DFT results

[r²SCAN] orthorhombic Fe3B (Pnma): cell volume per atom = 9.9 A^3/atom
[r²SCAN, from the optical spectrum] cubic V3Te (Pm-3n): plasma frequency of the conduction electrons = 3.78 eV
[r²SCAN] Y5In2O2 (Imma): 300 K resistivity of 8-nm-wide square nanowires from r2SCAN, corrected for spin-orbit interaction where applicable = 89.8 micro-ohm cm, Drude relaxation time at 300 K (r2SCAN, with any spin-orbit correction) = 12.0 fs, resistivity due to phonon scattering at 77 K, calculated with Ziman's formula = 20.49 micro-ohm cm, plasma frequency (r2SCAN, with any SOC correction) = 1.92 eV, temperature coefficient of the phonon-limited resistivity at 300 K (r2SCAN, with any spin-orbit correction) = 0.360 % per K, ρ_max/ρ_min over directions (r2SCAN, SOC-corrected where applicable) = 2.31
[r²SCAN] monoclinic Ag2Ga2Se3S (C2), (101) facet: γ_surf = 0.40 J/m2
[Boltzmann equation in r²SCAN] cubic CuGaCr4Te8 (F-43m) (remark: without scattering by electrons or spins; metallic, and in good metals electrons carry most of the heat; the lattice part leaves out scattering by electrons, so may be too high): ratio of κL in the most conductive direction to that in the least conductive at 300 K (Boltzmann transport, r²SCAN) = 1.00, lowest principal lattice thermal conductivity at 300 K from the phonon Boltzmann equation with r2SCAN force constants = 8.22 W/m·K, r²SCAN-calculated mean κph at 300 K = 8.2 W/m·K
[ensemble Monte Carlo (on r²SCAN's valleys corrected by HSE06)] orthorhombic SrGa2Te4 (Cccm): mean electron velocity over the first 50 nm of travel (E = 20 kV/cm) = 0.56 10⁷ cm/s, drift velocity of electrons in an electric field of 20 kV/cm = 0.692 10⁷ cm/s
[G₀W₀@r²SCAN (with r²SCAN's spin-orbit coupling added)] V2MoO8 (Cmm2): theoretical minimum direct band gap (G0W0+SOC) = 2.63 eV, theoretical minimum direct gap minus fundamental gap from G0W0 with spin-orbit coupling = 0.44 eV
[r²SCAN+rVV10] Bi4Te3S3 (R3m), (10-17) surface: γ_surf = 0.50 J/m2
[r²SCAN] orthorhombic UHf4N6 (Cmcm): theoretical band gap = 0.00 eV
[r²SCAN] tetragonal Hf3Ir (I-42m), (112) facet: γ_surf = 1.98 J/m2
[r²SCAN+rVV10] monoclinic MgSiAsP (Cc): heat of formation = -0.46 eV atom⁻¹
[r²SCAN] orthorhombic Ti5Os (Cmmm): avg. imaginary dielectric constant from band-to-band transitions (800–2500 nm) = 33.5, average C_abs/V of a small sphere in water (λ = 700–1350 nm) = 5.2 μm² per μm³, average C_abs/V of a small sphere in water (λ = 400–700 nm) = 9.9 μm² per μm³